Computed values

According to HISS, a (101) film of Ag₂In (~8 Å thick ({610} of the parent cubic lattice), outermost In replaced by Bi) has a work function of 4.27 eV.